crystal  case  functional  remark  result
gaseous [ZnH(OMe)]2  -  PBE0-D3(BJ)  -  central-atom-to-ligand Zn-H distance 1.517 Å; central-atom-to-ligand Zn-O distance 1.937 Å; IAO charge on the central Zn 1.25 e; net Bader charge on the Zn center 1.01 e; M–M distance, where M is the central atom 2.958 Å
the gas-phase ligand exchange ZnCl2 + SiH2Cl2 → ZnHCl + SiHCl3  -  ωB97X-D3(BJ)  -  length of the newly formed Zn–H bond in the first product 1.52 Å; Mayer bond order of the first product's new zinc–hydrogen bond 0.96; Hirshfeld stockholder charge on the first product's zinc atom 0.45 e; Si-Cl bond length in the second product (bond formed by the reaction) 2.03 Å; BO_Mayer(Si–Cl) of the new bond in product 2 1.22; net charge on Si in the second product from Hirshfeld population analysis 0.35 e
gaseous [ZnH(SMe)]2  -  PBE0-D3(BJ)  -  central-atom-to-ligand Zn-H distance 1.534 Å; central-atom-to-ligand Zn-S distance 2.339 Å; IAO charge on the central Zn 1.15 e; net Bader charge on the Zn center 0.81 e; M–M distance, where M is the central atom 3.009 Å
first-order saddle point on the gas-phase ligand-exchange pathway from SiH2I2 + Zn(C2H5)2 to SiHI2CH2CH3 + ZnH(C2H5)  reaction path with 2S+1 = 1  ωB97X-D3(BJ)  -  Zn···H separation in the nascent bond 1.81 Å; MBO of the forming Zn–H bond 0.34
gaseous ZnH(hmds)⁻  doublet, anion of: (bis(trimethylsilyl)amido)hydridozinc  ωB97X-D3(BJ)  the ion is at best metastable  Zn–H distance (center to ligand) 1.637 Å; distance between Zn and N 2.001 Å; hydrogen–zinc–nitrogen angle 120 deg
gas-phase ligand-exchange reaction Zn(CH3)2 + Si2H6 → ZnH(CH3) + CH3SiH2SiH3  -  ωB97X-D3(BJ)  -  length of the newly formed Zn–H bond in the first product 1.54 Å; Mayer bond order of the first product's new zinc–hydrogen bond 0.94; Hirshfeld stockholder charge on the first product's zinc atom 0.41 e; Si-C bond length in the second product (bond formed by the reaction) 1.88 Å; BO_Mayer(Si–C) of the new bond in product 2 1.11; Hirshfeld net atomic charge on the silicon atom at the site of reaction in the second product 0.23 e
gaseous ZnH(vinyl)  -  PBE0-D3(BJ)  -  central-atom-to-ligand Zn-H distance 1.522 Å; central-atom-to-ligand Zn-C distance 1.914 Å; IAO charge on the central Zn 1.11 e; net Bader charge on the Zn center 0.79 e
gaseous ZnH2  name: zinc dihydride  ωB97X-D3(BJ)  -  Zn–H distance (center to ligand) 1.542 Å; ∠H–Zn–H 180 deg
gas-phase ligand-exchange reaction ZnCl2 + AlH3 → ZnHCl + AlH2Cl  -  ωB97X-D3(BJ)  -  length of the newly formed Zn–H bond in the first product 1.52 Å; Mayer bond order of the first product's new zinc–hydrogen bond 0.96; Hirshfeld stockholder charge on the first product's zinc atom 0.45 e; Al-Cl bond length in the second product (bond formed by the reaction) 2.10 Å; BO_Mayer(Al–Cl) of the new bond in product 2 1.18; net charge on Al in the second product from Hirshfeld population analysis 0.52 e
gaseous ZnH(NMe2)⁻  doublet, anion of: (dimethylamido)hydridozinc  ωB97X-D3(BJ)  the ion is at best metastable  Zn–H distance (center to ligand) 1.630 Å; distance between Zn and N 1.922 Å; hydrogen–zinc–nitrogen angle 122 deg
intermediate in the gas-phase ligand metathesis AlH(CH3)2 + Zn(C2H5)2 → Al(C2H5)(CH3)2 + ZnH(C2H5)  total spin 0, having both the existing and the new bonds  ωB97X-D3(BJ)  -  d(Zn–H) for the bond formed by the reaction 1.67 Å; Mayer bond order (MBO) of the Zn–H bond created during the reaction 0.64
gaseous ZnH(SiH3)  name: hydrido(silyl)zinc  ωB97X-D3(BJ)  -  Zn–H distance (center to ligand) 1.553 Å; distance between Zn and Si 2.366 Å; hydrogen–zinc–silicon angle 180 deg
first-order saddle point on the gas-phase ligand-exchange pathway from SiH2Cl2 + Zn(C2H5)2 to SiHCl2CH2CH3 + ZnH(C2H5)  reaction path with 2S+1 = 1  ωB97X-D3(BJ)  -  Zn···H separation in the nascent bond 1.69 Å; MBO of the forming Zn–H bond 0.43